DFT results

CsRbPuBr6 [P-31c] was studied in r2SCAN+rVV10 shifted to the HSE06 gap, where its ordinary-ray index of refraction at a wavelength of 589 nm equals 1.83 and its refractive index at 589 nm for light polarized along c equals 1.81.

monoclinic Ir1 Si1 Te1 [P2$_{1}$/c, No. 14] was studied in r²SCAN, where its valence-band separation E$_{v1}$ − E$_{v2}$ equals 0.45 eV.